First-principles data

## cubic silicon (Fd-3m, no. 227), interstitial tantalum atom at a 30° Shockley partial dislocation, Burgers vector 1/6⟨112⟩, line along ⟨110⟩, glide plane (111), core structure: glide set, with its core atoms paired along the line, one defect per 15.4 Å of line
DFT (r2SCAN) results
shortest interatomic distance to Ta at the core in charge state +1: 2.44 Å
Löwdin Q(Ta), core site, charge state +1: 0.24 e
separation between the most favourable binding site and the centre of the dislocation core in charge state +1: 3.4 Å
Voronoi excess volume, before segregation, of its most favourable core site at charge +1: 2.3 %